Calculated properties

formula  symmetry  system  method  remark  result
Si2P2O  Cmc2_1  -  PBE  -  cell volume per atom 19.0 Å³/atom
MoAlSi  P3_212  (0001)-oriented surface, 4.4 Å thick film  LDA  doubtful: it includes the strain energy of another functional's geometry  surface energy 2.27 J/m²
PdSeS  P21/c  -  PBEsol  -  cell parameter a 5.670 Å; cell parameter along the b axis 7.682 Å; c-axis lattice parameter 5.575 Å
MgCdCl4  -  neutral vacancy on the magnesium sublattice (V_{Mg}) in a sheet, 24-atom supercell  PBEsol  -  thickness between the outermost atoms 3.003 Å; average nearest-neighbor outward relaxation at the defect site 0.152 Å; largest host-atom relaxation distance 0.207 Å
Mn2CuSn  Ama2  -  LDA  -  D(E) averaged from about 0.2 eV below to about 0.2 eV above EF 0.909 states/eV per atom; spin polarization P close to the Fermi level 11.17 %; maximum site-projected spin moment 2.334 μ_B
SnSiGe2  P3m1  at a (0001) biaxial strain of +2%  LDA  -  cell parameter a 4.146 Å; c-axis lattice parameter 6.703 Å
D023 HfAl3  -  substitutional zirconium on the hafnium site (Zr_{Hf}), 12.5% Zr substitution  PBE  -  D(E) averaged from about 0.4 eV below to about 0.4 eV above EF 0.276 states/eV per atom
TaWS3Te  P3m1  neutral vacancy on the tellurium sublattice (V_{Te}), 24-site supercell, all Δμ = 0 relative to the elemental phases  LDA  doubtful: it includes the strain energy of another functional's geometry  formation energy 2.59 eV